Computed values

| Compound | Symmetry | Functional | Average altermagnetic splitting ⟨ΔE⟩ from HSE06 [eV] |
|---|---|---|---|
| Co2(TeO3)F2 | Pnma | HSE06 | 0.0154 |